| formula | symmetry | case | theory | ⟨d(B–C)⟩ over 3 C neighbors of the defect B [angstrom] | ⟨d(F–Si)⟩ over 2 Si neighbors of the defect F [angstrom] | total spin magnetic moment [μB] |
|---|---|---|---|---|---|---|
| 4H-SiC | P63mc | B on Si's site next to F on C's site, 4H polytype, charge +2, Cs symmetry | DFT (r2SCAN) | 1.634 | 1.937 | 0 |